Simulation summary

1. CaCoPdGe2 (I-4m2, tetragonal), neutral vacancy on the cobalt sublattice, supercell size: 25 atoms, reference: pure elements: PBEsol defect formation enthalpy ΔHf 0.75 eV